DFT results

La₂Fe₂S₅ (Cmc2₁) | DFT (r2SCAN) | hole effective mass along a: 0.64 m0 | effective mass of holes in the c direction: 6.7 m0 | mh* along b: 18 m0
Cs2KPaF8 (I-4m2) | DFT (r2SCAN) | mh (∥ ab): 30 m0
NaSr₂AlAs₃ (C2/m) | r2SCAN+rVV10 | mh* along b: 0.26 m0 | hole effective mass along a: 0.53 m0 | out-of-plane hole effective mass (⊥ ab): 30 m0
kovdorskite (Mg₂(PO₄)(OH)·3H₂O) | DFT (r2SCAN) | hole effective mass at 20 degrees from the crystallographic c direction: 7.9 m0 | mh* (20° from a*): 14 m0 | mh* along b: 22 m0
C₁₀H₆N₂O₄Se₂ (P2₁/c) | r2SCAN+rVV10 | mh* along b: 3.8 m0 | hole effective mass at 14° from the a axis: 40 m0
CsTbSnI₆ (P312) | r2SCAN+rVV10 | mh (∥ ab): 3.0 m0 | effective mass of holes in the c direction: 4.9 m0
CaCe(BO₃)₂ (R-3) | DFT (r2SCAN) | mh (∥ ab): 5.7 m0 | effective mass of holes in the c direction: 6.1 m0
BaSrCdSbP (Cmc21) | r2SCAN+rVV10 | hole effective mass along a: 0.19 m0 | mh* along b: 1.0 m0 | effective mass of holes in the c direction: 1.5 m0
Na6MnO4 (P63mc) | r2SCAN+U | mh (∥ ab): 20 m0 | effective mass of holes in the c direction: 28 m0
SrTaO₂N (Pmn2₁) | DFT (r2SCAN) | effective mass of holes in the c direction: 0.36 m0 | mh* along b: 1.4 m0 | hole effective mass along a: 38 m0
Cd₂GeBr₆ (P-31m) | r2SCAN+rVV10 | mh (∥ ab): 1.4 m0 | effective mass of holes in the c direction: 0.85 m0
Rb3CmO4 (P2/c) | DFT (r2SCAN) | hole effective mass at 18 degrees from the crystallographic c direction: 1.0 m0 | mh* (18° from a*): 5.1 m0
Gd₂MoO₆ (I-42m) | DFT (r2SCAN) | mh (∥ ab): 1.8 m0 | effective mass of holes in the c direction: 45 m0
Cs2AuI4 (P4/mmm) | r2SCAN+rVV10 | mh (∥ ab): 1.0 m0 | effective mass of holes in the c direction: 20 m0
RbYVBr₆ (P-31c) | r2SCAN+U+rVV10 | mh (∥ ab): 40 m0
Pa(SeO₃)₂F (C2/c) | DFT (r2SCAN) | hole mass along an axis tilted 14° from [101]: 2.1 m0 | mh* along b: 2.6 m0 | hole mass along an axis tilted 6° from [10−1]: 4.8 m0
In₄Te₃ (Pnnm) | r2SCAN+rVV10 | mh* along b: 0.095 m0 | effective mass of holes in the c direction: 0.45 m0 | hole effective mass along a: 0.67 m0
PHF2 (P212121) | r2SCAN+rVV10 | hole effective mass along a: 0.51 m0 | mh* along b: 6.7 m0 | effective mass of holes in the c direction: 7.6 m0
In₂VF₆ (P2₁/c) | r2SCAN+U | out-of-plane hole effective mass (⊥ ab): 0.54 m0 | hole effective mass along a: 4.9 m0 | mh* along b: 5.0 m0
ordered BaTe₀.₂Se₀.₈ (Immm) | r2SCAN+rVV10 | mh* along b: 0.49 m0 | hole effective mass along a: 0.95 m0 | effective mass of holes in the c direction: 1.9 m0
ordered Ca₂ZnGe₁.₂₅Si₀.₇₅O₇ (P1) | DFT (r2SCAN) | hole mass along an axis tilted 8° from [01−1]: 4.2 m0 | hole mass along an axis tilted 13° from [1−1−1]: 11 m0 | hole effective mass at 15° from the a axis: 14 m0
Lu2SiO5 (P21/c) | DFT (r2SCAN) | effective mass of holes in the c direction: 2.2 m0 | mh* along b: 2.3 m0
Ac₂MnPuS₆ (R-3) | DFT (r2SCAN) | mh (∥ ab): 2.2 m0 | effective mass of holes in the c direction: 3.1 m0
LiPb₂Br₄Cl (C2/m) | r2SCAN+rVV10 | mh* (15° from a*): 0.76 m0 | mh* along b: 0.97 m0 | hole effective mass at 15 degrees from the crystallographic c direction: 6.3 m0
SrFe(AsO4)2 (C2/m) | r2SCAN+U | hole mass along an axis tilted 11° from [10−1]: 1.9 m0 | mh* along b: 4.2 m0 | hole mass along an axis tilted 8° from [101]: 35 m0
ordered Ga₀.₅Al₀.₅VO₃ (R3) | r2SCAN+U | mh (∥ ab): 6.7 m0 | effective mass of holes in the c direction: 7.6 m0
Rb2RuBr4Cl2 (C2/m) | r2SCAN+rVV10 | mh* along b: 1.7 m0 | hole mass along an axis tilted 22° from [101]: 36 m0
C₁₂H₁₁BrN₂O (P-1) | r2SCAN+rVV10 | hole effective mass at 4° from the a axis: 2.3 m0 | hole effective mass mh* at 12° from the b* axis: 12 m0
Cs₄AlSbCl₁₂ (P4/mmm) | r2SCAN+rVV10 | mh (∥ ab): 1.8 m0
Ba₂SnIr₃O₁₂ (C2) | DFT (r2SCAN) | mh* along b: 2.8 m0 | hole mass 19° off the ab-plane normal: 8.1 m0 | hole effective mass at 19° from the a axis: 17 m0
K₂VBr₂F₄ (Fmmm) | r2SCAN+U | hole effective mass along a: 4.6 m0 | mh* along b: 5.3 m0 | effective mass of holes in the c direction: 45 m0
C₈H₁₂IN₃ (P-1) | r2SCAN+rVV10 | hole effective mass at 7° from the a axis: 5.1 m0 | hole effective mass mh* at 7° from the b* axis: 16 m0